First-principles data

Formula	Symmetry	Functional	Result
monoclinic Ba2Sr5Ca5 intermetallic	C2/m	DFT (r2SCAN)	principal component of the electric field gradient at the barium site 1.72 ×10²¹ V/m²; EFG asymmetry parameter η at the Ba site 0.91; abs(C_Q) for Ba 9.81 MHz; highest-frequency Ba NQR line 5.53 MHz
monoclinic SrAuZn11 intermetallic	C2/m	DFT (r2SCAN)	principal component of the electric field gradient at the strontium site 1.99 ×10²¹ V/m²; EFG asymmetry parameter η at the Sr site 0.97; abs(C_Q) for Sr 14.7 MHz; highest-frequency Sr NQR line 2.25 MHz
monoclinic Pt3Ge2Si2	C2/m	DFT (r2SCAN)	principal component of the electric field gradient at the germanium site 9.62 ×10²¹ V/m²; EFG asymmetry parameter η at the Ge site 0.05; abs(C_Q) for Ge 45.6 MHz; highest-frequency Ge NQR line 7.60 MHz; principal component of the electric field gradient at the silicon site -1.89 ×10²¹ V/m²; EFG asymmetry parameter η at the Si site 0.71
rhombohedral magnesium aluminum germanide MgAl3Ge3	R-3	DFT (r2SCAN)	principal component of the electric field gradient at the magnesium site 0.20 ×10²¹ V/m²; EFG asymmetry parameter η at the Mg site 0.00; abs(C_Q) for Mg 0.970 MHz; highest-frequency Mg NQR line 0.291 MHz; principal component of the electric field gradient at the aluminum site -0.50 ×10²¹ V/m²; EFG asymmetry parameter η at the Al site 0.62
tetragonal RbMgHF2	P4/mmm	DFT (r2SCAN)	principal component of the electric field gradient at the rubidium site -0.48 ×10²¹ V/m²; EFG asymmetry parameter η at the Rb site 0.00; abs(C_Q) for Rb 1.54 MHz; highest-frequency Rb NQR line 0.772 MHz; principal component of the electric field gradient at the magnesium site 0.23 ×10²¹ V/m²; EFG asymmetry parameter η at the Mg site 0.00
orthorhombic barium magnesium telluride BaMgTe2	Pnma	r2SCAN+rVV10	principal component of the electric field gradient at the barium site 3.44 ×10²¹ V/m²; EFG asymmetry parameter η at the Ba site 0.88; abs(C_Q) for Ba 19.6 MHz; highest-frequency Ba NQR line 11.0 MHz; principal component of the electric field gradient at the magnesium site 1.09 ×10²¹ V/m²; EFG asymmetry parameter η at the Mg site 0.81
triclinic C8H16CuN8Ni	P-1	r2SCAN+rVV10	principal component of the electric field gradient at the copper site -8.47 ×10²¹ V/m²; EFG asymmetry parameter η at the Cu site 0.13; abs(C_Q) for Cu 45.0 MHz; highest-frequency Cu NQR line 22.6 MHz; principal component of the electric field gradient at the nickel site -4.41 ×10²¹ V/m²; EFG asymmetry parameter η at the Ni site 0.12
cubic yttrium nickel oxide YNi7O12	Im-3	r2SCAN+U	principal component of the electric field gradient at the yttrium site 0.00 ×10²¹ V/m²; principal component of the electric field gradient at the oxygen site -11.7 ×10²¹ V/m²; EFG asymmetry parameter η at the O site 0.31; abs(C_Q) for O 7.25 MHz; highest-frequency O NQR line 2.14 MHz
tetragonal Ta3ReRu intermetallic	P4/mmm	DFT (r2SCAN)	principal component of the electric field gradient at the rhenium site -3.01 ×10²¹ V/m²; EFG asymmetry parameter η at the Re site 0.00; abs(C_Q) for Re 141 MHz; highest-frequency Re NQR line 42.3 MHz; principal component of the electric field gradient at the ruthenium site -4.11 ×10²¹ V/m²; EFG asymmetry parameter η at the Ru site 0.00
tetragonal NbMnNi2 intermetallic	P4/mmm	DFT (r2SCAN)	principal component of the electric field gradient at the niobium site -0.13 ×10²¹ V/m²; EFG asymmetry parameter η at the Nb site 0.00; abs(C_Q) for Nb 0.988 MHz; highest-frequency Nb NQR line 0.165 MHz; principal component of the electric field gradient at the manganese site 0.33 ×10²¹ V/m²; EFG asymmetry parameter η at the Mn site 0.00
trigonal Ta3NbMn8 intermetallic	P3m1	DFT (r2SCAN)	principal component of the electric field gradient at the niobium site -3.63 ×10²¹ V/m²; EFG asymmetry parameter η at the Nb site 0.88; abs(C_Q) for Nb 28.1 MHz; highest-frequency Nb NQR line 4.36 MHz
hexagonal titanium cobalt germanide Ti6CoGe2	P-62m	DFT (r2SCAN)	principal component of the electric field gradient at the cobalt site 10.1 ×10²¹ V/m²; EFG asymmetry parameter η at the Co site 0.00; abs(C_Q) for Co 103 MHz; highest-frequency Co NQR line 22.1 MHz; principal component of the electric field gradient at the germanium site 10.5 ×10²¹ V/m²; EFG asymmetry parameter η at the Ge site 0.02